TaNbW2Si8 (space group P-1, triclinic) was studied in LAK (remark: doubtful: it includes the strain energy of another functional's geometry), where its ΔH_mix relative to TaWSi4 (C2/m) and NbWSi4 (C2/m) equals -0.350 meV atom⁻¹.